DFT results

PBEsol gives a neutral v_Mg center (site 3 of 3) in CaMg₆VO₈ (P4/mmm, tetragonal) (32 atoms/cell) a net spin magnetic moment per cell of 4 μ_B and a largest atomic spin magnetic moment of 1.615 μ_B.

HSE06 gives an Ir_Cd center in CdCN₂ (R-3m, rhombohedral) (1 out of 8) (remark: doubtful: a missing or small moment may come from starting with too little spin, or none) a net spin magnetic moment per cell of 0.000 μ_B and a largest atomic spin magnetic moment of 0.000 μ_B.